## hexagonal lanthanum sesquioxide, defect pair of a missing O atom and Sr on the La site (VO–SrLa), charge -1, on the O site with 6 La at 2.73 Å, atom: Sr with 6 O at 2.42 to 2.88 Å, part of the defect
r2SCAN results
remark: leaves out electrons in basins with no nucleus
net Bader charge on Sr in the ground state: 1.51 e

## monoclinic zirconium(IV) oxide (No. 14), defect pair of a missing O atom and Sr on the Zr site (VO–SrZr), charge 0, on the O site with 3 Zr at 2.05 to 2.16 Å, atom: Sr with 7 O at 2.28 to 3.07 Å, part of the defect
r2SCAN results
net Bader charge on Sr in the ground state: 1.59 e